DFT results

## GaP (F-43m), coherent twin boundary on (111), a rotation twin, with 2×10²⁰ free holes per cm³
HSE06 on r²SCAN geometries results
remark: not checked against measurements; the cell has little or no gap
fault energy: 16.8 mJ/m²

## a-Ta₂O₅ (4.7 OH/nm²), reaction O-[C5H13O2Si]* + MoO2Cl2 → O-MoO2Cl* + [C5H13O2Si]Cl at a full inhibitor layer of trimethoxy(propyl)silane (bound by Si(nPr)(OMe)3 + H* → SiC5H13O2* + CH4O; 1.6 per nm²), less one molecule per cell,, surface cell area 1.27 nm², p = 10 Pa
transition-state theory on rev-vdW-DF2//r²SCAN+rVV10 results
remark: not checked against measurements; an unconfirmed saddle; one patch of a glass that a learned potential made; the separated products may be too high; the slab has a lower form; with estimated vibrations
log10 of the net rate per site in s⁻¹, ignoring competing reactions (250 °C): -10.6
log10 of the net rate per site in s⁻¹, ignoring competing reactions (400 °C): -8.4
log10 of the net rate per site in s⁻¹, ignoring competing reactions (550 °C): -7.0

## amorphous Ga₂O₃ (a-Ga₂O₃), Ga atom (bonded to 4 O; 2.75 Å from the defect) at interstitial H (charge -1; as H on metal; nearest metals Ga at 1.6 Å, Ga at 2.3 Å, Ga at 2.6 Å, Ga at 2.7 Å and Ga at 3.1 Å)
HSE06 on r²SCAN geometries results
remark: such values missed their lab check; a learned potential made the glass; usually not the lowest form at this charge; includes a lasting rearrangement of the glass
quadrupole coupling C_Q of ⁷¹Ga: 13.7 MHz

## gas-phase dissociation VCp2 → VCp + Cp
PBE0-D3(BJ)//ωB97X-D3(BJ) results
remark: not checked against measurements
bond dissociation energy at 0 K: 4.96 eV

## vacancy-compensated Cr-doped ZrO₂ (monoclinic, P21/c) with 6.25% Cr on cation sites and 1.56% vacancies on O sites, fully relaxed, single Zr₃₀Cr₂O₆₃ SQS
r²SCAN+rVV10 results
remark: not checked against measurements
mean optical permittivity: 4.89

## bare Cu(111), reaction HfCl4 → HfCl3* + Cl* at a full inhibitor layer of butylphosphonic acid (bound by BuPO3H2 → PC4H10O3* + ½ H2; 5.4 per nm²), 1.48 nm² cell
rev-vdW-DF2//r²SCAN+rVV10 results
remark: not checked against measurements; the inhibitors move aside, over an unknown barrier; the top may be a constrained point on the way into the layer
transition-state energy (relative to the separated reactants): 3.13 eV
shift of the transition-state energy by the inhibitor (inhibited less uninhibited surface, each at its best site): 3.77 eV

## gaseous ZnMe(NHMe), name: methyl(methylamido)zinc
ωB97M-V//ωB97X-D3(BJ) results
remark: not checked against measurements
vertical ionization energy: 8.06 eV
adiabatic ionization energy: 7.85 eV

## monoclinic (P21/c) Hf0.5Zr0.5O2 with Ga on 3.12% of the cation sites, Sc on 3.12% of the cation sites and compensating vacancies on 1.56% of the O sites, stress-free, one quasi-random Hf15Zr15GaScO63 cell
PBEsol results
remark: not checked against measurements
energy relative to the polar Pca21 phase: -54.4 meV per formula unit

## amorphous In-Ga-Zn-O (In:Ga:Zn = 2:1:1), Zn atom (neighbours O at 1.92, 1.93 and 2.19 Å; H at 1.63 and 1.68 Å; nearest metal Zn at 2.80 Å; 1.63 Å from the defect) at an O vacancy holding two H (charge +1; as two H on metals; the missing O was bonded to 1 In, 1 Ga and 1 Zn; nearest metals Zn at 1.7 Å, Ga at 2.0 Å, In at 2.3 Å, Ga at 2.8 Å and Zn at 3.6 Å)
HSE06 on r²SCAN geometries results
remark: a learned potential made the glass; the structure isn't a minimum in HSE06; this form is never the stable one in HSE06
net s spin on the atom (in its PAW sphere): -0.008 electrons
net p spin on the atom (in its PAW sphere): 0.010 electrons
net d spin on the atom (in its PAW sphere): 0.076 electrons

## bare Ru(0001), ordered monolayer of the carboxylic acid C7H6O2 (R-COOH → RCOO* + ½ H2, R = phenyl), 3.97 molecules per nm², 2 per cell
r²SCAN+rVV10 on rev-vdW-DF2 geometries results
remark: this kind of calculation missed its lab check; such changes were mostly too negative
change in work function on coating: -1.66 eV

## Ru(EtCp)2 adsorbed on Si0.5Ge0.5(100)-(2×1), with one Cl on each dimer atom, coverage 0.82 × 10¹⁴ cm⁻², molecular state
r²SCAN+rVV10 results
remark: the gap nearly closes, so it's sensitive to the cell and method; one random arrangement of the alloy
shortest nonbonded distance from adsorbate Ru to surface Cl: 3.82 Å
largest change in Ru-C bond length on adsorption: 0.013 Å

## an isolated pair of neutral Ni and Sr atoms, lowest electronic state found, the interaction energy over the bare nuclei's repulsion
scalar-relativistic r²SCAN results
remark: not checked against measurements
screening function (1.2 Å apart): 0.00300
screening function (1.3 Å apart): 0.00194
screening function (1.4 Å apart): 0.00120
screening function (1.5 Å apart): 0.000691
screening function (1.6 Å apart): 0.000355
screening function (1.8 Å apart): -1.08e-05

## the reaction MoO2Br2* → MoO2Br* + Br* on Mo(110) precovered with 3.6 Br per nm², 1.12 nm² cell
r²SCAN+rVV10//rev-vdW-DF2 results
remark: the same calculation in rev-vdW-DF2 missed its lab check on clean surfaces' barriers; the layer rearranges into a higher form than its reference, and a lower one may exist; it may split as it lands; the saddle has no imaginary mode on a rigid slab
activation barrier from the adsorbed reactant: 0.51 eV

## a-SiO₂ (4.1 OH/nm²), reaction O-[C4H12NSi]* + AlMe2(OiPr) → O-AlMe(OiPr)* + [C4H12NSi]Me (AlMe2(OiPr) = isopropoxodimethylaluminium) at a full inhibitor layer of bis(dimethylamino)dimethylsilane (bound by SiMe2(NMe2)2 + H* → SiC4H12N* + C2H7N; 2.1 per nm²), less one molecule per cell,, surface cell area 1.45 nm², p = 10 Pa
transition-state theory on ωB97M-V//r²SCAN+rVV10 results
remark: not checked against measurements; one patch of a glass that a learned potential made; the reference layer relaxed to a lower form; the slab has a lower form; with estimated vibrations
log10 of the rate constant of the reaction from the adsorbed state in s⁻¹ (250 °C): -8.5

## IrF₃⁻ formation through loss of neutral OH in DEA to gaseous IrF₃(OH)
PBE0-D3(BJ)//ωB97X-D3(BJ) results
remark: not checked against measurements; a ground state's spin is unsure
thermochemical threshold energy at 0 K: 0.44 eV

## Hg (R-3m), r2SCAN structure
r²SCAN with spin–orbit coupling results
remark: the lattice has imaginary phonons at 295 K in one or more functionals
product ρλ of resistivity and mean free path (constant mean free path, along a): 14.0 ×10⁻¹⁶ Ω m²
product ρλ of resistivity and mean free path (constant mean free path, along c): 10.2 ×10⁻¹⁶ Ω m²
product ρλ of resistivity and mean free path (constant mean free path, from the conductivity's mean over directions): 12.5 ×10⁻¹⁶ Ω m²

## bare (101̄0) face of hexagonal wurtzite ZnO, reaction ZnCl2(PMe3)2* + 2 H* (on O) → Zn vacancy holding 2 H + ZnCl2(PMe3)2(g) at a top Zn atom (originally bonded to 3 O), lateral cell area of 1.34 nm²
HSE06-D3(BJ)//r²SCAN+rVV10 results
remark: not checked against measurements; a state may be metastable
desorption energy of the etch product: 3.79 eV

## InGaZnO₄ in a low-density amorphous state at 5.53 g/cm³, O atom (bonded to 2 In and 1 Ga; 2.63 Å from the defect) at interstitial H (charge -1; as a hydroxyl; nearest metals Zn at 2.4 Å, Zn at 2.5 Å, Zn at 2.6 Å, In at 3.3 Å and Ga at 3.4 Å)
r²SCAN results
remark: such values missed their lab check; a learned potential made the glass; it may ionize in a larger cell; metals trap two of the electrons, and in HSE06 such forms are almost never as stable as charge +1; includes a lasting rearrangement of the glass
quadrupole coupling C_Q of ¹⁷O: 4.88 MHz
field-gradient asymmetry η: 0.56

## amorphous In-Ga-Zn oxide (In:Ga:Zn = 10:1:1), In atom (bonded to 5 O; 3.61 Å from the defect) at an O vacancy holding one H (charge +1; as H on metal; the missing O was bonded to 3 In; nearest metals In at 1.8 Å, In at 2.2 Å, In at 2.3 Å, In at 3.2 Å and In at 3.6 Å)
LAK on r²SCAN geometries results
remark: such values missed their lab check, which had only other elements; a learned potential made the glass
quadrupole coupling C_Q of ¹¹⁵In: -242 MHz

## added chlorine atom in amorphous MoN, mean over sampled cells, zero-point vibrations neglected
r²SCAN results
remark: not checked against measurements; a site's energy may be too low, if the glass itself settled; a most stable site has a host atom moved to another place, and a lower one may have been missed; the glass itself settled at a site, which makes this unsure; leaves out a cell with no converged saddle; for H in metallic glasses such barriers are mostly above the measured ones; a learned potential made the glass
activation energy of diffusion: 4.71 eV

## 2H-AlN, Ta dopant on an Al site, lowest formation energy configuration for each q
HSE06 results
remark: not checked against measurements
transition level above valence band (+2/+1): 3.33 eV
pressure coefficient of the transition level's height above the valence band (+2/+1): -1 meV/GPa
pressure coefficient of the transition level's depth below the conduction band (+2/+1): 45 meV/GPa

## amorphous In-Ga-Zn-O (In:Ga:Zn = 1:3:6), O atom (bonded to 1 Ga and 3 Zn; 3.96 Å from the defect) at an O vacancy holding two H (charge +2; as one H on metal and a hydroxyl; the missing O was bonded to 1 In, 1 Ga and 1 Zn; nearest metals Ga at 2.1 Å, Zn at 2.5 Å, In at 2.7 Å, Zn at 3.3 Å and Ga at 3.5 Å)
HSE06 on r²SCAN geometries results
remark: such values missed their lab check; a learned potential made the glass
quadrupole coupling C_Q of ¹⁷O: -1.31 MHz

## rutile SnO2 (P42/mnm), Mg on Sn's site, charge -2, no free-carrier scattering, 1e20 defects/cm³, 300 K, relaxation-time approximation
HSE06 (partly with r²SCAN force constants) + T-matrix and Boltzmann transport results
remark: the same calculation in r2SCAN missed its lab check on dopants that give free carriers; the defect's scattering is probably a little low
phonon frequency (below which 50% of the heat is carried): 2.7 THz
phonon mean free path (below which 50% of the heat is carried): 86 nm

## perovskite polymorph of NdAlO₃, unstressed R3̄c structure
r²SCAN+rVV10 results
remark: not checked against measurements; functionals give different space groups
effective coordination number of Al: 6
largest displacement of Al from its ideal site: 0.00 Å
largest displacement of O from its ideal site: 0.25 Å